Computed values

underdense amorphous InGaZnO4 of density 5.53 g/cm³, O atom (bonded to 1 In and 2 Ga; 3.79 Å from the defect) at an O vacancy holding two H (charge +2; as one H on metal and a hydroxyl; the missing O was bonded to 1 Ga and 2 Zn; nearest metals Ga at 2.1 Å, Zn at 2.2 Å, Zn at 2.5 Å, Zn at 3.3 Å and Ga at 3.9 Å) by HSE06 on r2SCAN geometries (remark: such values missed their lab check; a learned potential made the glass) => ¹⁷O NMR quadrupolar coupling parameter C_Q 6.47 MHz